{"formula": "Li2PdAu", "sg": "Fm-3m, #225", "xc": "r2SCAN", "magnetic moment per atom [μB per atom]": 0.00}
{"formula": "Ni5CuZn3", "sg": "I4mm", "xc": "r2SCAN", "remark": "the magnetic order is undecided", "magnetic moment per atom [μB per atom]": 0.04}
{"formula": "V5MoSi2", "sg": "P-4m2, #115", "xc": "r2SCAN", "remark": "the magnetic order is undecided", "magnetic moment per atom [μB per atom]": 0.08}
{"formula": "aluminum tantalate", "sg": "P2/c, #13", "xc": "r2SCAN", "magnetic moment per atom [μB per atom]": 0.00}
{"formula": "TlYO3", "sg": "Ibca", "xc": "r2SCAN", "magnetic moment per atom [μB per atom]": 0.00}
{"formula": "NaGeS", "sg": "P-3m1, #164", "xc": "r2SCAN+rVV10", "magnetic moment per atom [μB per atom]": 0.00}
{"formula": "Li3YP2", "sg": "P-3m1, #164", "xc": "r2SCAN+rVV10", "magnetic moment per atom [μB per atom]": 0.00}
{"formula": "NbBe2C2", "sg": "P-3m1", "xc": "r2SCAN", "magnetic moment per atom [μB per atom]": 0.00}
{"formula": "Zr3B4C", "sg": "R-3m, #166", "xc": "PBEsol", "magnetic moment per atom [μB per atom]": 0.00}
{"formula": "CoTe5", "sg": "P-3m1, #164", "xc": "r2SCAN+rVV10", "magnetic moment per atom [μB per atom]": 0.00}
{"formula": "YScBr4Cl2", "sg": "C2/m, #12", "xc": "r2SCAN+rVV10", "magnetic moment per atom [μB per atom]": 0.00}
{"formula": "Hg3ZnS4", "sg": "I-42m, #121", "xc": "r2SCAN+rVV10", "magnetic moment per atom [μB per atom]": 0.00}
{"formula": "CsRbSn2O3", "sg": "R-3m", "xc": "r2SCAN+rVV10", "magnetic moment per atom [μB per atom]": 0.00}
{"formula": "Zn4W4Mo3N14", "sg": "P-6m2, #187", "xc": "r2SCAN", "magnetic moment per atom [μB per atom]": 0.00}
{"formula": "Na2InBi", "sg": "Fm-3m, #225", "xc": "r2SCAN+rVV10", "magnetic moment per atom [μB per atom]": 0.00}
{"formula": "anti-ThCr2Si2-type La2BiO2", "xc": "PBEsol", "magnetic moment per atom [μB per atom]": 0.00}
{"formula": "BaPdS2", "sg": "Cmcm, #63", "xc": "r2SCAN+rVV10", "magnetic moment per atom [μB per atom]": 0.00}
{"formula": "HgAl2GeSb4", "sg": "I-4, #82", "xc": "r2SCAN", "magnetic moment per atom [μB per atom]": 0.00}
{"formula": "Ti2NbWC4", "sg": "Cmmm, #65", "xc": "r2SCAN", "magnetic moment per atom [μB per atom]": 0.00}
{"formula": "CdSnSe3", "sg": "C222_1, #20", "xc": "r2SCAN+rVV10", "magnetic moment per atom [μB per atom]": 0.00}
{"formula": "BaNd2MnSeS4", "sg": "C2/m, #12", "xc": "r2SCAN", "remark": "4f moments left out", "magnetic moment per atom [μB per atom]": 0.00}
{"formula": "CdGa12P12S", "sg": "R3, #146", "xc": "r2SCANh", "magnetic moment per atom [μB per atom]": 0.00}
{"formula": "Ba3Al2Sb4", "sg": "Pnnm, #58", "xc": "HSE06", "magnetic moment per atom [μB per atom]": 0.00}
{"formula": "Pa2Ru4ZnSn", "sg": "P4/mmm, #123", "xc": "r2SCAN", "magnetic moment per atom [μB per atom]": 0.00}